Task: estimate the r2SCAN+U result for ScWO4 (space group Cmmm).
Answer: Sc 3d orbital occupancy per atom 1.1, centre of gravity of the occupied Sc 3d states with respect to the top of the valence band -4.35 eV, W 5d orbital occupancy per atom 3.2, centre of gravity of the occupied W 5d states with respect to the top of the valence band -4.62 eV, O 2p orbital occupancy per atom 4.9 and centre of gravity of the occupied O 2p states with respect to the top of the valence band -3.87 eV